compound; space group; case; method; remark; overall reaction energy per atom removed [eV]
β-ZrF4(100); -; reaction Zr* + 4 F* + SiH4(g) → Zr vacancy + ZrHF3(g) + SiH3F(g) at a top Zr atom (originally bonded to 6 F), 1.54 nm² cell; RPBE//r2SCAN+rVV10; r2SCAN+rVV10 missed its lab check on which materials etch; 1.78
fivefold-coordinated site on GaF3(01-12); -; reaction Ga* + 3 F* + Zn(C2H5)2(g) → Ga vacancy + GaF2(C2H5)(g) + ZnF(C2H5)(g) at a top Ga atom (originally bonded to 5 F), cell area 2.01 nm²; rev-vdW-DF2//r2SCAN+rVV10; r2SCAN+rVV10 missed its lab check on which materials etch; 2.96
MgCl2(10-14); -; reaction Mg* + 2 Cl* + CH4(g) → Mg vacancy + MgCl(CH3)(g) + HCl(g) at a top Mg atom (originally bonded to 5 Cl), 1.56 nm² cell; ωB97M-V//r2SCAN+rVV10; r2SCAN+rVV10 missed its lab check on which materials etch; 5.56
fluorinated (111)-oriented slab of bixbyite In2O3 with 3.4 × 10¹⁴ fluorine atoms per cm²; -; reaction In* + 3 F* + 2 HBr(g) → In vacancy + InFBr2(g) + 2 HF(g) at a top In atom (originally bonded to 3 O and 3 F), cell area 1.78 nm²; RPBE//r2SCAN+rVV10; r2SCAN+rVV10 missed its lab check on which materials etch; 2.28
(010)-oriented YF3 surface; -; reaction Y* + 3 F* + 2 C2H6(g) → Y vacancy + YF(C2H5)2(g) + 2 HF(g) at a top Y atom (originally bonded to 8 F), cell area 1.66 nm²; HSE06-D3(BJ)//r2SCAN+rVV10; r2SCAN+rVV10 missed its lab check on which materials etch; 11.22
chlorinated m-HfO2(-111), Cl areal density 9.2 × 10¹⁴ cm⁻²; -; reaction Hf* + 4 Cl* + 3 CH4(g) → Hf vacancy + HfCl(CH3)3(g) + 3 HCl(g) at a top Hf atom (originally bonded to 4 O and 3 Cl), cell area 1.31 nm²; RPBE//r2SCAN+rVV10; "r2SCAN+rVV10 missed its lab check on which materials etch; includes the strain of a crowded layer; may include a rearrangement of the surface"; 3.92
Ga2O3 bulk phase; C2/m; etch reaction 1/2 Ga2O3(s) + 3 HCl(g) + 2 pyridine(g) → GaCl3(py)2(g) + 1.5 H2O(g) (py = pyridine); r2SCAN+rVV10; -; -2.11
AlF3 bulk phase; R-3c; etch reaction AlF3(s) + Hacac(g) → AlF2(acac)(g) + HF(g); RPBE//r2SCAN+rVV10; only r2SCAN+rVV10 has a lab check's verdict; 0.92
HfF4(100); -; reaction Hf* + 4 F* + Hacnac(g) → Hf vacancy + HfF3(acnac)(g) + HF(g) (acnac = 4-iminopent-2-en-2-olate) at a top Hf atom (originally bonded to 6 F), 1.52 nm² cell; r2SCAN+rVV10; this method missed its lab check on which materials etch; 3.39
CuCl2 bulk phase; C2/m; etch reaction CuCl2(s) + 2 HBr(g) → CuBr2(g) + 2 HCl(g); HSE06-D3(BJ)//r2SCAN+rVV10; only r2SCAN+rVV10 has a lab check's verdict; 1.66
AgCl bulk phase; Fm-3m; etch reaction AgCl(s) + CH4(g) → Ag(CH3)(g) + HCl(g); r2SCAN+rVV10; -; 3.99
a-Al2O3 surface, F surface density 7.2 nm⁻²; -; reaction Al* + 3 F* + 3 Hhfac(g) → Al vacancy + Al(hfac)3(g) + 3 HF(g) at a top Al atom (originally bonded to 2 O and 2 F), cell area 1.11 nm²; RPBE//r2SCAN+rVV10; "r2SCAN+rVV10 missed its lab check on which materials etch; one patch of a glass that a learned potential made; the surface is metastable, as it has a lower form"; 1.29